First-principles data

* Cs2MnFeC6N6 [Fm-3m]: mBEEF magnetization M 0.3 μ_B/atom
* Sr2CrTaO6 [Fm-3m], antiferromagnetic order between adjacent (001) planes: DFT (r2SCAN) magnetization M 0.0 μ_B/atom
* Au4MnTe4 [I-42m]: SCAN magnetization M 0.5 μ_B/atom
* PbCoS2 [P4/nmm]: DFT (PBEsol) magnetization M 0.0 μ_B/atom
* MnIn2S2Se2 [C2], 120° spiral magnetic order: hybrid DFT (HSE06) magnetization M 0.0 μ_B/atom
* Ca2CrO3I [P4/nmm]: HSE12 magnetization M 0.4 μ_B/atom
* MgNiSn2O6 [R3], antiferromagnetic order between adjacent (10-10) planes: r2SCAN50 magnetization M 0.0 μ_B/atom
* iron thiochromite [Fd-3m], uniaxial [001] strain of -0.5%: DFT (r2SCAN) magnetization M 0.3 μ_B/atom [experimental value: unstrained FeCr2S4 (spinel, Fd-3m): saturation moment per atom = 0.214 μB]
* MnAu6Ag2 [C2/m], -2.4% biaxial strain in the (100) plane: DFT-LDA magnetization M 0.5 μ_B/atom
* CoTa [Pm-3m]: DFT-LDA (remark: not the ground state) magnetization M 0.0 μ_B/atom
* TmBi2O4Cl [P4/mmm]: hybrid DFT (HSE06) magnetization M 0.2 μ_B/atom
* Co2IrNi3Ga2 [P-4m2], (001) biaxial strain, ε = +1.5%: r2SCAN+rVV10 magnetization M 0.6 μ_B/atom